Within r2SCAN meta-GGA, the (3 3 1) surface of Au2ZrAl [Fm-3m] is found to have a surface energy σ of 1.29 J m⁻². AgHgSeBr [Pmma] was studied in G0W0 from r2SCAN, where its one-shot GW band gap equals 2.12 eV.